Calculated properties

cubic CaCu2In (Fm-3m) / r2SCAN-L / formation enthalpy: -0.14 eV/atom
hexagonal TiNbAl (P63/mmc) / TM / formation enthalpy: -0.35 eV/atom
tetragonal Ag2CdPbTe4 (I-42m) / r2SCAN / formation enthalpy: -0.22 eV/atom
rhombohedral In3Sn2PbSb3 (R3) / revTPSS (remark: doubtful: it includes the strain energy of another functional's geometry) / formation enthalpy: 0.01 eV/atom
trigonal AgAlTe2 (silver aluminum ditelluride) (P3m1) / MACE-MPA-0+D3(BJ) (machine-learned potential) / formation enthalpy: -0.19 eV/atom
orthorhombic ordered Zr1.5Ti0.5N (Amm2) / MS-PBEl (remark: doubtful: it includes the strain energy of another functional's geometry) / formation enthalpy: -1.21 eV/atom
rhombohedral NaBiHf2O6 (R3) / r2SCAN+D3(BJ)-ATM / formation enthalpy: -2.90 eV/atom
orthorhombic ordered Cs0.5Rb0.5Li2As0.5P0.5 (Pmm2) / r2SCAN / formation enthalpy: -0.68 eV/atom